DFT results

Cd2SiGeP2As2 (space group P1) was studied in LAK (remark: doubtful: it includes the strain energy of another functional's geometry), where its energy of mixing ΔE_mix (reference states: CdSiPAs and CdGePAs, both in space group Cc) equals -0.265 meV/atom.